Computed values

With HSE06, we obtain for Ga3 H1 N3 Na1 (Cmc21) a formation enthalpy of -0.40 eV/atom.
Calculations on ordered Sr2.5Ca0.5As2 (Fdd2) with r2SCAN+rVV10 yield a formation enthalpy of -1.34 eV/atom.
With HSE06, we obtain for Lu7ThV5Re2OsB32 (Pm) a formation enthalpy of -0.77 eV/atom.
Calculations on Ca2 Ge3 O8 (R-3m) with r²SCAN yield a formation enthalpy of -2.31 eV/atom.